First-principles data

the reaction HCO* → CH* + O* on Al/Ru-terminated RuAl(110) by r2SCAN+rVV10//rev-vdW-DF2 (remark: the same calculation in rev-vdW-DF2 missed its lab check; the slab's lower magnetic state isn't used) => reaction barrier measured from the adsorbed reactant 0.55 eV
fluorinated α-Al₂O₃ (0001) surface with an F coverage of 10.2 nm⁻², ligand transfer F* + SiBr4 → Br* + SiFBr3, which hands Br to a top Al atom (originally bonded to 2 O and 2 F), 1.37 nm² supercell by rev-vdW-DF2//r2SCAN+rVV10 (remark: r2SCAN+rVV10 missed its lab check on barriers; the starting site has a lower form) => activation energy from the adsorbed state 0.55 eV, transition-state energy vs. reactants at infinite separation 0.29 eV, backward barrier from the adsorbed product state 0.95 eV, max_(i<j) (Ej − Ei) along the reaction path, including desorption 0.55 eV
bare hexagonal La2O3(0001), C atom (bonded to 2 H, C and S) of intact adsorbed EtSH, coverage 0.83 per nm² by r2SCAN ΔSCF on r2SCAN+rVV10 geometries (remark: not checked against measurements; at best metastable, as a reacted form is lower) => initial-state part of the C 1s shift (relative to C bonded to 2 H, C and S in gaseous EtSH) 0.34 eV
Ge(OH)F₂–GeH₃ molecule in water, dash indicates the target bond, before onset of attack by B3LYP-D4/C-PCM => Ge-Ge bond distance (bond to the leaving group) 2.448 angstrom
intermediate structure in the gas-phase conversion of RhCl₃ and N₂H₄ into Rh(NH₂)₂Cl₃ by oxidative addition, S = 0, new bonds formed and old bonds not yet broken by r2SCAN-D4//ωB97X-D3(BJ) (remark: not checked against measurements; a ground state's spin is unsure) => H − H(separated reactants) at 298 K -193.8 kJ mol⁻¹
Al₃Ru₂ (I4/mmm), vacancy-assisted Sn migration, Al-site substitutional–vacancy pair, vacancy also on the Al site by optB86b-vdW on r2SCAN geometries (remark: the same calculation in r2SCAN missed its lab check; an upper bound) => activation energy of diffusion at a fixed vacancy concentration 1.07 eV
PtAl₂ (platinum dialuminide) (Fm3̄m), Clᵢ migration, ground state Cl on a Pt site with the Pt atom pushed out, 1 bar each of HCl and H₂, dilute limit, no compound formation by RPBE + harmonic transition-state theory on rescaled r2SCAN geometries and vibrations (remark: not checked against measurements; the lowest interstitial has a host atom off its site, which may take a high barrier to reach; in the undisturbed crystal it would dissolve less, bind to vacancies much more strongly and perhaps move faster; an unconverged hop may be higher; reaching this path from the most stable site may cost more) => log₁₀ of the permeability Φ (atoms m⁻¹ s⁻¹) at 100 °C -31.9, log₁₀ of the permeability Φ (atoms m⁻¹ s⁻¹) at 400 °C -9.7, log₁₀ of the permeability Φ (atoms m⁻¹ s⁻¹) at 800 °C 0.7
zinc blende ZnO with Li on 25% of the cation sites and Al on 25% of the cation sites, stress-free, one quasi-random Zn24Li12Al12O48 cell by PBEsol (remark: not checked against measurements) => unit-cell dimension a 4.444 angstrom
elementary step BH₂Cl* + * → BHCl* + H* on Mo(111) by harmonic transition-state theory on RPBE//rev-vdW-DF2 (remark: the barrier may be far too high, as the path may not begin at the reactant's lowest pose; a reactant or product has no intact minimum) => log₁₀ of the forward rate constant kf (s⁻¹) at 200 °C 8.9, log₁₀ of the forward rate constant kf (s⁻¹) at 300 °C 9.6, log₁₀ of the forward rate constant kf (s⁻¹) at 400 °C 10.2
NiSi (nickel monosilicide) (Pnma), vacancy-assisted K migration, Si sublattice, paired with V_Si, lattice parameters b < a < c, rich limits at the elemental references or the onset of spontaneous vacancy formation, other compounds not considered by optB86b-vdW on r2SCAN geometries (remark: the same calculation in r2SCAN missed its lab check; an upper bound; diffusion in real samples may be far faster) => activation energy of diffusion with equilibrium vacancies, Ni-rich 1.01 eV, activation energy of diffusion with equilibrium vacancies, Si-rich 2.00 eV
homogeneous gas-phase protolytic reaction between Nb(OH)₂Cl₃ and H₂O producing Nb(OH)₃Cl₂ and HCl by transition-state theory with Eckart tunneling on ωB97M-V//ωB97X-D3(BJ) (remark: this method missed its lab check on rates) => common logarithm of the high-pressure limiting rate coefficient in cm³ molecule⁻¹ s⁻¹ at 100 °C -14.2, common logarithm of the high-pressure limiting rate coefficient in cm³ molecule⁻¹ s⁻¹ at 200 °C -14.0, common logarithm of the high-pressure limiting rate coefficient in cm³ molecule⁻¹ s⁻¹ at 300 °C -13.8, common logarithm of the high-pressure limiting rate coefficient in cm³ molecule⁻¹ s⁻¹ at 400 °C -13.6
NH₂/NH-terminated amorphous Si₃N₄ after structural rearrangement, one impact of a neutral 5 eV O atom, incident at 90° to the surface plane, undeflected path 1.12 Å from N and 0.41 Å from Si, respectively 4.2 and 5.2 Å beneath the highest host atom, depth positive below that atom, target temperature 0 K by r2SCAN molecular dynamics (remark: the total energy wasn't well conserved; one trajectory, not a mean; a learned potential made the glass) => ΔPE at 266.9 fs 0.33 eV
quartz (silica) (P3₂21), Pb substituting for Si (Pb_Si), charge -1, spin 1/2, about C1 symmetry, nucleus: O with 2 Si at 1.62 Å, 3.28 Å from the atom with the most spin by DD-PBE0 on HSE06 geometries => ¹⁷O isotropic hyperfine coupling constant -9.39 MHz, ¹⁷O anisotropic hfi parameter (A∥ − a)/2 -1.06 MHz, electric quadrupole interaction constant eQV_zz/h of O-17 -5.56 MHz, Voronoi spin population of the atom 0.016 electrons
wurtzite aluminum nitride, Y-Zr pair (Y_Al–Zr_Al), charge 0, spin 1/2, about Cs symmetry, nucleus: Zr with 5 N at 2.05 to 2.72 Å, part of the defect and with the most spin by PBEsol on HSE06 geometries => Voronoi spin population of the atom 0.446 electrons
AuAl₂ (purple plague) (Fm3̄m), Sb substituting for Al (Sb_Al) by optB86b-vdW on r2SCAN geometries (remark: not checked against measurements) => heat of solution of antimony (references: bulk Sb and bulk Al) 1.40 eV
bare rutile TiO2(110), ligand transfer O* + Htfac → O-H* + tfac* (tfac = trifluoroacetylacetonate), which hands tfac to a top Ti atom (originally bonded to 5 O), 1.15 nm² cell by rev-vdW-DF2//r2SCAN+rVV10 (remark: not checked against measurements; sensitive to the slab's thickness; the barrier may be largely the molecule's release from another site) => activation energy from the adsorbed state 0.24 eV, transition-state energy vs. reactants at infinite separation -0.93 eV, reverse barrier 0.83 eV, effective activation energy Ea,eff (largest uphill climb from any state to a later one) 0.24 eV
the second intermediate in the aqueous cleavage of the Si-N bond of Si(OH)2F-NHSiH3 (a cluster model of silicon nitride) by HO2⁻ (keeping its O-O bond), 3 further explicit waters, etchant at 1 mol/L, associative path; at this point: adduct by B3LYP-D4/C-PCM => length of the Si–N bond to the leaving group 1.946 angstrom
perovskite CaTiO₃ with 2 Gd substituting for Ca and 1 Ca vacancy per 8 formula units, most stable of the arrangements considered, mechanically free, symmetry Pm, pseudocubic a, b, c from shortest to longest by PBEsol (remark: not checked against measurements) => length of lattice vector a 3.795 angstrom, unit cell parameter b 3.799 angstrom, c-axis lattice constant 3.817 angstrom, formula-unit volume 55.02 Å³
ZrO₂:La (Pca2₁, 6.25% cation-site substitution, 1.56% of O sites vacant for charge balance), -1% biaxial strain relative to the polar phase's (001) plane, lowest-energy orientation for this phase, one Zr₃₀La₂O₆₃ SQS cell by HSE06 on r2SCAN+rVV10 geometries (remark: not checked against measurements) => energy above the polar Pca2_1 film 0.0 meV per formula unit
Si(100)-(2×1), with one Cl on each dimer atom, one impact of a neutral 50 eV Ar atom, incident at 55° from the normal, on a line that passes 0.91 Å from Cl 1.9 Å above the top and 1.65 Å from Si 1.2 Å below the top, slab at 0 K, at the moment of the greatest force on the projectile by RPBE on r2SCAN geometries (remark: not checked against measurements; one trajectory, not a mean) => relative potential energy (reference: substrate at rest, projectile far from the surface) 17.28 eV
V₂AlC (vanadium aluminum carbide) (P6₃/mmc), vacancy-assisted Bi migration, Al-site substitutional–vacancy pair, vacancy also on the Al site by r2SCAN (remark: this method missed its lab check; may not be converged with the cell's size) => activation energy of diffusion at a fixed vacancy concentration 0.24 eV
ScAl7N8 (Cm), Nb on Sc's site, an ordered alloy by DD-RSH-CAM => minimum Nb–N interatomic distance in charge state +2 1.92 angstrom, Nb off-site displacement, q = +2 0.01 angstrom, minimum Nb–N interatomic distance in charge state +1 1.95 angstrom, Nb off-site displacement, q = +1 0.09 angstrom, minimum Nb–N interatomic distance in charge state 0 2.03 angstrom, Nb off-site displacement, q = 0 0.20 angstrom
IrO₂ (iridium oxide) (P4₂/mnm), (100) surface plane, rutile phase, relaxed 1×1 slab, thickness 18.0 Å, interlayer spacing at the cut 0.53 Å, O termination on both faces, O at a depth of 2.38 Å from the outermost atom by r2SCAN (remark: r2SCAN probably overstates the clean faces' magnetism) => out-of-plane displacement Δz from the bulk site (positive outward) -0.06 angstrom, magnitude of the lateral shift from the unrelaxed bulk position 0.07 angstrom, net Bader charge -0.87 e, shortest O-Ir interatomic distance 1.931 angstrom, on-site magnetic moment m 0.04 μ_B
CoH(PF₃)₄* → Co(PF₃)₄* + H* on Co/Si-terminated CoSi(100) with 2.6 preadsorbed N(CH₃)₂ per nm², supercell area of 1.56 nm² by r2SCAN+rVV10//rev-vdW-DF2 (remark: the same calculation in rev-vdW-DF2 missed its lab check on clean surfaces' barriers; it may split as it lands; the slab's lower magnetic state isn't used) => reaction barrier measured from the adsorbed reactant 0.42 eV